Computed values

1. AlIn2N3 [Cmc2_1, #36]: r2SCANh E_form -0.61 eV per atom
2. F48Ge3S8V [P-1, #2]: r2SCAN+rVV10 E_form -2.13 eV per atom
3. LiNiSb [F-43m, #216]: DFT (r2SCAN) E_form -0.36 eV per atom
4. alpha-strontium cyanamide: DFT (r2SCAN) E_form -0.98 eV per atom [observed: SrCN2 (phase not stated): formation enthalpy -72.5 kcal/mol, or -0.786 eV/atom (298 K)]
5. Au2Mg3Sc [Pmc2_1, #26]: DFT (r2SCAN) E_form -0.58 eV per atom
6. MgRhSi [Pnma]: DFT (r2SCAN) E_form -0.74 eV per atom
7. Ag2Ga2S3Te [C2, #5]: r2SCANh E_form -0.58 eV per atom
8. monoclinic Cu2S3Si [Cc, #9]: DFT (r2SCAN) E_form -0.56 eV per atom
9. BIN2Sr2 [P2_1/m, #11]: DFT (r2SCAN) E_form -1.50 eV per atom
10. Ge2InNaO6 pyroxene: DFT (r2SCAN) E_form -1.91 eV per atom
11. In3Rh [P4_2/mnm, #136]: r2SCAN+rVV10 E_form -0.39 eV per atom
12. Gd7LaNb8O32 [C2, #5]: DFT (r2SCAN) E_form -3.41 eV per atom
13. Al26InP27 [F-43m, #216]: B3LYP E_form -0.93 eV per atom
14. MgHg4O5 [P3m1]: r2SCAN+rVV10 E_form -0.76 eV per atom
15. H14SiC4N2F6 [P-1]: r2SCAN+rVV10 E_form -1.13 eV per atom
16. Ga8Ir3Lu3 [Immm, #71]: DFT (r2SCAN) E_form -0.69 eV per atom
17. NdNiGa2 [Cmmm]: DFT (r2SCAN) E_form -0.69 eV per atom
18. SrNi7Ge12O32 [Cm]: r2SCAN+U E_form -1.73 eV per atom
19. Ca4Nb4O11N [Pm], no spin: DFT (r2SCAN) E_form -2.95 eV per atom
20. Fe3InSn2 [P6/mmm, #191]: DFT (r2SCAN) E_form 0.05 eV per atom
21. Al8CaPd4 [I4/mmm, #139]: r2SCAN+rVV10 E_form -0.69 eV per atom
22. Co15Fe2La2 [R-3m, #166]: DFT (r2SCAN) E_form -0.01 eV per atom
23. Bi3InSe6 [R3m]: HSE06+D3 E_form -0.47 eV per atom
24. Ga2MgS2Se2 [R-3m, #166]: HSE06+D3 E_form -1.04 eV per atom
25. AlF40Mg8Sb7 [P1, #1]: DFT (r2SCAN) E_form -3.11 eV per atom
26. Ba2In2O5 (barium indate) [Pbam, #55]: hybrid DFT (HSE06) E_form -2.09 eV per atom
27. As2O6Sr [P6_3/mcm, #193]: DFT (r2SCAN) E_form -1.93 eV per atom
28. Lu7Fe2Te2 [Imm2], no spin: DFT (r2SCAN) E_form -0.41 eV per atom
29. AlGaTa2 [P6_3/mmc, #194], without spin polarization: DFT (r2SCAN) E_form 0.34 eV per atom
30. Ba15CuHf16O48 [I4mm, #107]: DFT-PBEsol E_form -3.34 eV per atom
31. Cu2MnTe2 [R-3m, #166]: DFT (r2SCAN) E_form -0.25 eV per atom
32. Al6FeRh5 [Immm, #71]: DFT (r2SCAN) E_form -1.01 eV per atom